Compound  Symmetry  Case  Functional  Remark  ²⁹Si isotropic hyperfine coupling constant [MHz]  Anisotropic HF interaction constant b for ²⁹Si (defined by A∥ = a + 2b) [MHz]
diamond cubic Si  Fd-3m  B_Si-V_Si pair, charge -1, spin 1, about C3v symmetry, nucleus: Si with 4 Si at 2.36 to 2.37 Å, 3.97 Å from the atom with the most spin, mean of 3 alike  r²SCAN on HSE06 geometries  the isotropic part lacks core polarization  -11.7  -1.66
4H-SiC  P63mc  Mg on Si's site, 4H polytype, charge +1, spin 3/2, on the quasi-cubic site of Si, about C3v symmetry, nucleus: Si with 4 C at 1.86 to 1.88 Å, 1.86 Å from the atom with the most spin, mean of 6 alike  HSE  the isotropic part lacks core polarization  9.67  -0.39